{"compound": "Mg4P6N12S", "space_group": "No. 217", "method": "derived from first-order quasi-harmonic phonons in HSE06 (with r2SCAN's k-mesh correction)", "thermoelastic relaxation strength at room temperature (HSE06) [parts per thousand]": 1.44}
{"compound": "Mg4P6N12Te", "space_group": "No. 160", "method": "derived from first-order quasi-harmonic phonons in HSE06 (with r2SCAN's k-mesh correction)", "thermoelastic relaxation strength at room temperature (HSE06) [parts per thousand]": 1.17}